DFT results

monoclinic Tl2HgBr4 (C2/m) was studied in r2SCAN+rVV10 shifted to the HSE06 gap, where its long-wavelength index of refraction equals 2.25, its ε∞ equals 5.05, its refractive index at a wavelength of 589 nm equals 2.39, its birefringence Δn at long wavelengths equals 0.172, its birefringence at 589 nm equals 0.209 and its Abbe coefficient equals 10.
triclinic Cs4Al2S5 (P-1) was studied in r2SCAN+rVV10 shifted to the HSE06 gap, where its long-wavelength index of refraction equals 1.93, its ε∞ equals 3.71, its refractive index at a wavelength of 589 nm equals 1.98, its birefringence Δn at long wavelengths equals 0.052, its birefringence at 589 nm equals 0.060 and its Abbe coefficient equals 24.
triclinic C8H10BLiO10 (P-1) was studied in r2SCAN+rVV10 shifted to the HSE06 gap, where its long-wavelength index of refraction equals 1.55, its ε∞ equals 2.39, its refractive index at a wavelength of 589 nm equals 1.56, its birefringence Δn at long wavelengths equals 0.185, its birefringence at 589 nm equals 0.196 and its Abbe coefficient equals 56.
Within r2SCAN+rVV10 shifted to the HSE06 gap, rhombohedral TlCdSF (R-3m) is found to have a long-wavelength index of refraction of 2.19, an ε∞ of 4.81, a refractive index at a wavelength of 589 nm of 2.33, a birefringence Δn at long wavelengths of 0.062, a birefringence at 589 nm of 0.038 and an absorption threshold for vertical transitions at α = 1 μm⁻¹ of 2.45 eV.
Within r2SCAN+rVV10 shifted to the HSE06 gap, cubic Fr2Te (Fm-3m) is found to have a long-wavelength index of refraction of 1.98, an ε∞ of 3.92, a refractive index at a wavelength of 589 nm of 2.13, an absorption threshold for vertical transitions at α = 1 μm⁻¹ of 2.67 eV, a calculated offset of the absorption onset above the band gap of 0.55 eV and an absorption threshold for vertical transitions at α = 10 μm⁻¹ of 3.28 eV.
Na2LiTlCl6 (R3) was studied in r2SCAN+rVV10 shifted to the HSE06 gap, where its long-wavelength index of refraction equals 1.76, its ε∞ equals 3.09, its refractive index at a wavelength of 589 nm equals 1.81, its birefringence Δn at long wavelengths equals 0.027, its birefringence at 589 nm equals 0.033 and its Abbe coefficient equals 21.
trigonal CsRbKSb (P-3m1) was studied in r2SCAN+rVV10 shifted to the HSE06 gap, where its long-wavelength index of refraction equals 2.53, its ε∞ equals 6.41, its refractive index at a wavelength of 589 nm equals 2.76, its birefringence Δn at long wavelengths equals 0.104, its birefringence at 589 nm equals 0.697 and its absorption threshold for vertical transitions at α = 1 μm⁻¹ equals 1.14 eV.
Within r2SCAN shifted to the HSE06 gap, monoclinic NaCu4(AsO4)3 (C2/c) is found to have a long-wavelength index of refraction of 1.86, an ε∞ of 3.47, a refractive index at a wavelength of 589 nm of 1.91, a birefringence Δn at long wavelengths of 0.193, a birefringence at 589 nm of 0.227 and an Abbe coefficient of 24. When NaCu4(AsO4)3 (phase not stated) is measured, the refractive index is 1.76 (at 589 nm, least principal value).
hexagonal KSb4O6I (P6/mmm) was studied in r2SCAN shifted to the HSE06 gap, where its long-wavelength index of refraction equals 2.03, its ε∞ equals 4.10, its refractive index at a wavelength of 589 nm equals 2.11, its birefringence Δn at long wavelengths equals 0.169, its birefringence at 589 nm equals 0.206 and its Abbe coefficient equals 15.
CsRb2HgH5 (I4/mcm) was studied in r2SCAN shifted to the HSE06 gap, where its long-wavelength index of refraction equals 1.77, its ε∞ equals 3.15, its refractive index at a wavelength of 589 nm equals 1.83, its birefringence Δn at long wavelengths equals 0.031, its birefringence at 589 nm equals 0.034 and its Abbe coefficient equals 20.
Within r2SCAN shifted to the HSE06 gap, cubic Sc3Ag3Sb4 (I-43d) is found to have a long-wavelength index of refraction of 5.10, an ε∞ of 26.1, a refractive index at a wavelength of 589 nm of 4.86, an absorption threshold for vertical transitions at α = 1 μm⁻¹ of 1.05 eV, a calculated offset of the absorption onset above the band gap of 0.29 eV and an absorption threshold for vertical transitions at α = 10 μm⁻¹ of 1.27 eV.
Within r2SCAN shifted to the HSE06 gap, monoclinic LiCa4F10 (C2/m) is found to have a long-wavelength index of refraction of 1.50, an ε∞ of 2.25, a refractive index at a wavelength of 589 nm of 1.52, a birefringence Δn at long wavelengths of 0.163, a birefringence at 589 nm of 0.204 and an Abbe coefficient of 26.
CsH5I2O6F4 (P21/c) was studied in r2SCAN shifted to the HSE06 gap, where its long-wavelength index of refraction equals 1.67, its ε∞ equals 2.80, its refractive index at a wavelength of 589 nm equals 1.70, its birefringence Δn at long wavelengths equals 0.070, its birefringence at 589 nm equals 0.078 and its Abbe coefficient equals 37.
Within r2SCAN shifted to the HSE06 gap, monoclinic Y4N2S3 (C2/c) is found to have a long-wavelength index of refraction of 2.47, an ε∞ of 6.09, a refractive index at a wavelength of 589 nm of 2.61, a birefringence Δn at long wavelengths of 0.052, a birefringence at 589 nm of 0.069 and an absorption threshold for vertical transitions at α = 1 μm⁻¹ of 2.96 eV.
LaTi(PO4)2 (C2) was studied in r2SCAN+U shifted to the HSE06 gap, where its long-wavelength index of refraction equals 1.75, its ε∞ equals 3.08, its refractive index at a wavelength of 589 nm equals 1.78, its birefringence Δn at long wavelengths equals 0.068, its birefringence at 589 nm equals 0.075 and its Abbe coefficient equals 47.
orthorhombic RbAgNpTe3 (Cmcm) was studied in r2SCAN+rVV10 shifted to the HSE06 gap, where its long-wavelength index of refraction equals 2.83, its ε∞ equals 8.00, its refractive index at a wavelength of 589 nm equals 2.92, its birefringence Δn at long wavelengths equals 0.397, its birefringence at 589 nm equals 0.531 and its absorption threshold for vertical transitions at α = 1 μm⁻¹ equals 1.56 eV.